Computed values

Formula, Symmetry, System, Functional, Result
Ga2AgFe, "Amm2, orthorhombic", -, DFT (PBE), volume per atom 15 A^3/atom
anti-NiAs-type NbN, -, "under uniaxial strain of +2% in the [0001] direction, other dimensions fixed", optB88-vdW, average DOS within approximately ±0.2 eV of the Fermi level 0.199 states/eV per atom; Fermi velocity averaged over the Fermi surface 3.989 10⁵ m/s; strain energy Es 8.105 meV atom⁻¹; uniaxial stress (tension positive) 11.91 GPa